Q: What does RPBE//rev-vdW-DF2 give for the elementary step *BN → *B + *N on Ru(10-15)?
A: The forward barrier E$_a$,fwd, referenced to the adsorbed reactant is 1.43 eV.

Task: estimate the rev-vdW-DF2 result for MoOCl* dissociation to MoO* + Cl* at the (110) surface of molybdenum (remark: this method missed its lab check).
Answer: forward barrier E$_a$,fwd, referenced to the adsorbed reactant 0.39 eV

Task: estimate the rev-vdW-DF2 result for SiF$_3$CH$_3$* dissociation to SiF$_2$CH$_3$* + F* at the (111) surface of iridium (remark: this method missed its lab check).
Answer: forward barrier E$_a$,fwd, referenced to the adsorbed reactant 1.11 eV and E$_{TS}$ relative to the gas-phase reactant 0.81 eV

Q: What does RPBE//rev-vdW-DF2 give for the reaction CH2CH(C)O* → CHCH(C)O* + H* on Rh(211)?
A: The forward barrier E$_a$,fwd, referenced to the adsorbed reactant is 1.10 eV.